Simulation summary

| Crystal | Symmetry | Case | Functional | Remark | Result | experimental value |
|---|---|---|---|---|---|---|
| rutile RuO2 | - | N_O center, 1 in 16 | PBEsol | - | lattice constant a 4.498 Å; lattice constant c 3.061 Å; mean distance from the doped site to its 3 nearest neighbours 1.886 Å; change in volume per atom 0.344 % | - |
| CoSe | P63/mmc | (10-10) surface, 12.3 Å film | LDA | doubtful: it includes the strain energy of another functional's geometry | surface energy 0.78 J/m2 | - |
| orthorhombic ordered Sn0.125Si0.375Ge0.5 | No. 38 | As_Ge center (next to 2 Si and 2 Sn), 1 in 16 | LDA | doubtful: it includes the strain energy of another functional's geometry | substitution energy 0.34 eV | - |
| monoclinic Ga2S3 | No. 9 | Br_S center (site 3 of 3), 1 in 18 | r2SCAN | - | computed widest gap near the Fermi level 1.683 eV; computed gap between filled and empty levels 0.000 eV | undoped Ga2S3 (Cc): band gap = 3.2 eV |
| hexagonal Li3N | No. 191 | neutral V_N center, 32-atom cell, Li-rich | PET-OMat-S (machine-learned potential) | - | defect formation energy 0.87 eV | - |
| orthorhombic ordered Hf0.75Zr0.25O2 | No. 25 | neutral V_Hf center (site 1 of 2), 24-atom cell, from the pure elements | PBE | doubtful: it includes the strain energy of another functional's geometry | defect formation energy 16.05 eV | - |
| rhombohedral In2NAs(11-20) surface | No. 160 | 3.9 Å film | PBEsol | - | electron affinity 3.93 eV | - |
| rhombohedral ordered InAl0.5Ga0.5O3 | No. 146 | - | r2SCAN | doubtful: it includes the strain energy of another functional's geometry | energy of mixing from InGaO3 and InAlO3 in the R32 structure -1.211 meV/atom | - |
| hexagonal ordered Ta0.5Nb0.5C(11-20) surface | No. 187 | 6.1 Å film | PBE | - | mean distance to the nearest neighbour 2.111 Å; distance between the film's outermost nuclei 4.452 Å; shortest distance between two atoms 2.036 Å | - |
| ordered Al0.5Ga0.5Te0.25Se0.25S0.5 | - | 2D sheet | LDA | doubtful | electron affinity 4.28 eV | - |
| orthorhombic ordered Ge0.25Si0.75(100) surface | No. 42 | 7.8 Å film, hydrogen-capped | PBEsol | - | distance between the film's outermost nuclei other than H 5.832 Å; shortest distance between two atoms other than H 2.334 Å | - |
| rhombohedral PbSn(11-20) surface | No. 166 | 10.2 Å film | PBEsol | - | work function 3.82 eV | - |